## native-oxide model for ruthenium consisting of a disordered RuO2 layer on Ru(0001) with 3.8 OH per square nanometre, reaction SiMe3(NMe2) → SiC5H15N(H)* (in which the surface's O-H bond parts, with what it took from the surface in brackets; SiMe3(NMe2) = (dimethylamino)trimethylsilane), 1.57 nm² cell
RPBE//r²SCAN+rVV10 results
remark: not checked against measurements; its electronic state is in doubt; one patch of a glass that a learned potential made
reaction energy (from the separated reactants to the adsorbed products): 0.03 eV